* MnUBa2O6 (space group Fm-3m, cubic): HSE06 highest spin magnetic moment among all atomic sites 4.444 Bohr magnetons
* V2CaO6 (space group C2/m, monoclinic), O-site Ge (Ge_O) (site 3 of 3), 1-in-18 replacement: HSE06 (remark: doubtful: differences from other cells or methods may come from unequal k-meshes, smearings or other settings) highest spin magnetic moment among all atomic sites 0.775 Bohr magnetons
* Mo3WS7Te (space group Pm, monoclinic), Mo-site Bi (Bi_Mo) (site 2 of 3), 1-in-12 replacement: HSE06+D3(BJ) highest spin magnetic moment among all atomic sites 0.233 Bohr magnetons
* CoSc2Mg(110) slab (space group P4/mmm, tetragonal), thickness t = 6.6 Å: PBEsol highest spin magnetic moment among all atomic sites 0.000 Bohr magnetons
* Bi2InSb3Te9 (space group P3m1), neutral F interstitial, 45-atom cell: PBE0 highest spin magnetic moment among all atomic sites 0.232 Bohr magnetons
* Zr2MnIn2Se6 (space group C2/m, monoclinic): HSE06 highest spin magnetic moment among all atomic sites 4.481 Bohr magnetons
* ReSrF6(001) slab (space group Fm-3m, cubic), thickness t = 13.0 Å: HISS highest spin magnetic moment among all atomic sites 1.844 Bohr magnetons
* Ag2B2MnO6 (space group R-3, rhombohedral), B-site Ge (Ge_B), 1-in-8 replacement: r2SCAN (remark: doubtful: two programs disagree under PBEsol) highest spin magnetic moment among all atomic sites 3.765 Bohr magnetons
* BiSrBaSbO6 (space group R3, rhombohedral), Bi-site Pb (Pb_Bi), 1-in-4 replacement: r²SCAN+rVV10 highest spin magnetic moment among all atomic sites 0.175 Bohr magnetons
* Ca3N2 (space group C2/m, monoclinic), N-site C (C_N) (site 2 of 3), 1-in-12 replacement: PBEsol (remark: doubtful: two programs disagree under PBEsol) highest spin magnetic moment among all atomic sites 0.600 Bohr magnetons
* Rb2VF2Cl4 (space group C2/m), (110) surface, 5.6 Å film: HSE06 highest spin magnetic moment among all atomic sites 0.813 Bohr magnetons
* Al3GaIn3P7 (space group Cm, monoclinic), neutral P monovacancy (V_P) (site 3 of 7), supercell of 42 atoms: r²SCAN+rVV10 highest spin magnetic moment among all atomic sites 0.101 Bohr magnetons